DFT results

| crystal | space group | case | functional | result |
|---|---|---|---|---|
| orthorhombic barium titanate | - | under biaxial strain of +1.2% in the (001) plane | MACE-MPA-0 (machine-learned potential) | energy relative to the unstrained cell 3.524 meV/atom; mean in-plane stress, positive in tension 3.392 GPa |
| high-temperature clinoenstatite (magnesium metasilicate) | - | under biaxial strain of +1.5% in the (001) plane | DFT-PBE | energy relative to the unstrained cell 2.552 meV/atom; mean in-plane stress, positive in tension 2.565 GPa |
| orthorhombic indium aluminum nitride (In2AlN3) | Cmc2_1 | -3% strain along [010], no Poisson relaxation | PET-OMAD-S+D3(BJ) (machine-learned potential) | energy relative to the unstrained cell 9.535 meV/atom; uniaxial stress, positive in tension -7.795 GPa |
| ZrO2 | Pca21 | +2% biaxial strain in the (001) plane, other dimensions held | PET-MAD-S 1.6 (machine-learned potential) | energy relative to the unstrained cell 13.11 meV/atom; mean in-plane stress, positive in tension 8.508 GPa |
| tetragonal potassium lanthanum titanium oxide (KLaTi2O6) | P4/mmm | under biaxial strain of -2.4% in the (001) plane | PET-OMat-S+D3(BJ) (machine-learned potential) | energy relative to the unstrained cell 15.04 meV/atom; mean in-plane stress, positive in tension -8.667 GPa |
| trigonal Cd2ZnS2Se | P3m1 | +3.6% strain applied along the [11-20] axis | RPBE | energy relative to the unstrained cell 5.284 meV/atom; uniaxial stress, positive in tension 1.849 GPa |
| arsenopyrite (iron arsenic sulfide) | - | [100], [010] shear strain component = +2.25% | DFT-PBEsol | energy relative to the unstrained cell 3.106 meV/atom; shear stress 3.184 GPa |
| titanite (calcium titanium silicate) | C2/c | under biaxial strain of +4.5% in the (100) plane | SevenNet-0 (machine-learned potential) | energy relative to the unstrained cell 40.79 meV/atom; mean in-plane stress, positive in tension 11.29 GPa |
| cadmium magnesium chloride (CdMgCl4) | - | two-dimensional (2D) nanosheet, strained +1.6% along both in-plane axes | PBE+D3(BJ) | energy relative to the unstrained cell 2.420 meV/atom; mean in-plane stress, positive in tension 0.683 N/m |
| Mo4Se3S5 | Cm | -3.6% biaxial strain in the (100) plane | PET-OMat-S+D3(BJ) (machine-learned potential) | energy relative to the unstrained cell 37.50 meV/atom; mean in-plane stress, positive in tension -9.565 GPa |
| α-Si3N4 | P31c | -0.8% biaxial strain in the (10-10) plane | MACE-MPA-0 (machine-learned potential) | energy relative to the unstrained cell 2.032 meV/atom; mean in-plane stress, positive in tension -3.840 GPa |
| orthorhombic Zn5S3SeTe | Imm2 | under biaxial strain of -0.5% in the (001) plane | Stillinger-Weber (force field) | energy relative to the unstrained cell 0.431 meV/atom; mean in-plane stress, positive in tension -0.630 GPa |
| rhombohedral lead tin selenide (Pb4Sn3Se7) | R-3m | under biaxial strain of -1% in the (0001) plane | DFT (LDA) | energy relative to the unstrained cell 1.361 meV/atom; mean in-plane stress, positive in tension -0.798 GPa |
| HfSn2Te3S2Se | - | two-dimensional (2D) nanosheet, strained -0.5% along both in-plane axes | PET-MAD-S 1.6 (machine-learned potential) | energy relative to the unstrained cell 0.463 meV/atom; mean in-plane stress, positive in tension -0.339 N/m |
| SbVN2Cl2 | - | two-dimensional (2D) nanosheet, strained +0.8% along both in-plane axes | CHGNet 0.3.0 (machine-learned potential) | energy relative to the unstrained cell 0.800 meV/atom; mean in-plane stress, positive in tension 0.908 N/m |
| cristobalite-type BPO4 | I-4 | -0.5% uniaxial strain along [100] | PBE+D3(BJ) | energy relative to the unstrained cell 0.087 meV/atom; uniaxial stress, positive in tension -0.563 GPa |
| monoclinic gallium aluminum oxide (Ga3AlO6) | Cm | (001)-plane biaxial strain: +3%, cell clamped out of plane | GFN1-xTB (tight binding) | energy relative to the unstrained cell 17.02 meV/atom; mean in-plane stress, positive in tension 7.712 GPa |
| trigonal intermetallic MnCoNi | P3m1 | (0001)-plane biaxial strain: +3%, cell clamped out of plane | MEAM (force field) | energy relative to the unstrained cell 24.28 meV/atom; mean in-plane stress, positive in tension 10.50 GPa |
| tetragonal GeSi3 | P-4m2 | under biaxial strain of -1% in the (100) plane | GFN1-xTB (tight binding) | energy relative to the unstrained cell 2.280 meV/atom; mean in-plane stress, positive in tension -1.630 GPa |
| alpha-iron | - | +0.75% strain applied along the [110] axis | PET-OMat-S (machine-learned potential) | energy relative to the unstrained cell 0.433 meV/atom; uniaxial stress, positive in tension 1.588 GPa |
| tetragonal barium calcium titanium oxide (BaCaTi2O6) | P4/mmm | +1.6% strain applied along the [110] axis | DFT-PBE | energy relative to the unstrained cell 2.444 meV/atom; uniaxial stress, positive in tension 4.164 GPa |
| C | Fd-3m | +3% uniaxial strain along [001] | DFT-PBEsol | energy relative to the unstrained cell 15.82 meV/atom; uniaxial stress, positive in tension 30.42 GPa |
| TaSbO5 | P2/m | +0.8% biaxial strain in the (001) plane | MACE-MPA-0 (machine-learned potential) | energy relative to the unstrained cell 2.200 meV/atom; mean in-plane stress, positive in tension 3.058 GPa |
| beta-Ga2O3 | C2/m | +3% uniaxial strain along [010], other dimensions held | DFT-PBEsol | energy relative to the unstrained cell 9.188 meV/atom; uniaxial stress, positive in tension 8.862 GPa |